Compound	Symmetry	Case	Theory	Remark	Result
TaW6	R-3m	-	HSE12s	-	lowest optical phonon at the zone centre (negative if imaginary) 146.5 cm⁻¹
CCa2Ge2Os2	C2/m	strained +1.2% in shear between [010] and [001]	DFT (PBEsol)	-	lowest optical phonon at the zone centre (negative if imaginary) 104.1 cm⁻¹
As2Cd2CsRb	P4mm	-	r2SCAN meta-GGA	-	lowest optical phonon at the zone centre (negative if imaginary) 55.40 cm⁻¹; mean lattice thermal conductivity at 300 K 1.530 W/(m K); lattice thermal conductivity across the c axis at 300 K 2.009 W/(m K); mean lattice thermal conductivity at 300 K with a single isotope of each element 1.534 W/(m K)
SnVZr	I4/mmm	-	r2SCAN meta-GGA	-	lowest optical phonon at the zone centre (negative if imaginary) 94.31 cm⁻¹
RuTa2	P4/mmm	-	r2SCAN meta-GGA	-	lowest optical phonon at the zone centre (negative if imaginary) 79.49 cm⁻¹
Ag2MgSe3SnTe	Cm	-	DFT (PBEsol)	-	lowest optical phonon at the zone centre (negative if imaginary) 28.91 cm⁻¹
Ag2Br4Cl2Hf	C2/m	-	SevenNet-l3i5 (machine-learned potential)	-	lowest optical phonon at the zone centre (negative if imaginary) 20.40 cm⁻¹
GeSr4Te5	I4/mmm	-	PET-OMat-S (machine-learned potential)	-	lowest optical phonon at the zone centre (negative if imaginary) -124.0 cm⁻¹
As2CaNi2Y	P-3m1	-	PET-OMat-S (machine-learned potential)	-	lowest optical phonon at the zone centre (negative if imaginary) 84.68 cm⁻¹
Sr6ZrO8	Fm-3m	at 8 GPa	DFT (PBEsol)	-	lowest optical phonon at the zone centre (negative if imaginary) 72.49 cm⁻¹; mean lattice thermal conductivity at 300 K 8.006 W/(m K); mean lattice thermal conductivity at 300 K with a single isotope of each element 8.039 W/(m K)
hexagonal molybdenum(IV) telluride	-	-	rVV10	-	lowest optical phonon at the zone centre (negative if imaginary) 22.93 cm⁻¹
Co2IrTi3	P4/mmm	-	r2SCAN meta-GGA	doubtful	lowest optical phonon at the zone centre (negative if imaginary) 109.6 cm⁻¹
Cd3ZnS2Te2	P3m1	at 3 GPa	PET-MAD-S 1.6 (machine-learned potential)	-	lowest optical phonon at the zone centre (negative if imaginary) 25.36 cm⁻¹
Cu2Al3	P-3m1	-	r2SCAN meta-GGA	-	lowest optical phonon at the zone centre (negative if imaginary) 129.7 cm⁻¹
full-Heusler AuBa2Sb	-	-	DFT (PBEsol)	-	lowest optical phonon at the zone centre (negative if imaginary) 39.38 cm⁻¹
Br2ClHK4	P2/m	+2.25% (001) biaxial strain, out-of-plane dimension fixed	DFT (PBEsol)	-	lowest optical phonon at the zone centre (negative if imaginary) 43.08 cm⁻¹; mean electronic relative permittivity 2.573; long-wavelength refractive index (mean over directions) 1.604
GeIr2Ni2Si	P4mm	-	DFT (PBEsol)	-	lowest optical phonon at the zone centre (negative if imaginary) 75.75 cm⁻¹
F2Mn2OSr2Te2	I4/mmm	-	r2SCAN meta-GGA	-	lowest optical phonon at the zone centre (negative if imaginary) 70.75 cm⁻¹
CoMgZr	Cmcm	external pressure of 9 GPa	PET-OMat-S (machine-learned potential)	-	lowest optical phonon at the zone centre (negative if imaginary) 99.20 cm⁻¹
CrS2Sn	R-3m	-	DFT (PBEsol)	not the ground state	lowest optical phonon at the zone centre (negative if imaginary) 23.47 cm⁻¹
Co2Ir3Ti3	P-62m	-3.6% [0001] uniaxial strain, lateral dimensions fixed	CHGNet 0.3.0 (machine-learned potential)	-	lowest optical phonon at the zone centre (negative if imaginary) 59.23 cm⁻¹
MgSc2Pd3	P4/mmm	at 5 GPa	DFT (PBEsol)	-	lowest optical phonon at the zone centre (negative if imaginary) 91.14 cm⁻¹
Ga5P4Sb	I-4	-	r2SCAN meta-GGA	-	lowest optical phonon at the zone centre (negative if imaginary) 97.57 cm⁻¹; mean lattice thermal conductivity at 300 K 38.43 W/(m K); lattice thermal conductivity across the c axis at 300 K 38.46 W/(m K); lattice thermal conductivity along the c axis at 300 K 38.35 W/(m K); mean lattice thermal conductivity at 300 K with a single isotope of each element 40.56 W/(m K)
NiRu2W	P4/mmm	same cell size and shape as NbRu2Ni	DFT (PBEsol)	-	lowest optical phonon at the zone centre (negative if imaginary) 99.55 cm⁻¹
AsBrS	P-1	external pressure of 6 GPa	rVV10	-	lowest optical phonon at the zone centre (negative if imaginary) 68.47 cm⁻¹
Na2PS4Tl	I-42m	-	PET-OMat-S (machine-learned potential)	-	lowest optical phonon at the zone centre (negative if imaginary) 32.58 cm⁻¹
AlAu2InPd2Ti2	P-4m2	-	PET-OMat-S (machine-learned potential)	-	lowest optical phonon at the zone centre (negative if imaginary) 26.66 cm⁻¹
magnesium selenate (MgSeO4)	I-4	-	PET-OMAD-S (machine-learned potential)	-	lowest optical phonon at the zone centre (negative if imaginary) 103.4 cm⁻¹
ordered ZrS0.25Se1.75	P3m1	-	rVV10	-	lowest optical phonon at the zone centre (negative if imaginary) 17.45 cm⁻¹
Cd3HgSTe3	P3m1	-0.5% uniaxial strain along [11-20]	DFT (PBEsol)	-	lowest optical phonon at the zone centre (negative if imaginary) 19.69 cm⁻¹
AgYSSe	R3m	-	DFT (PBEsol)	-	lowest optical phonon at the zone centre (negative if imaginary) 51.76 cm⁻¹; mean electronic relative permittivity 9.227; long-wavelength refractive index (mean over directions) 3.038
Hg3Se3TeZn	Cm	-	Stillinger-Weber (force field)	-	lowest optical phonon at the zone centre (negative if imaginary) 63.50 cm⁻¹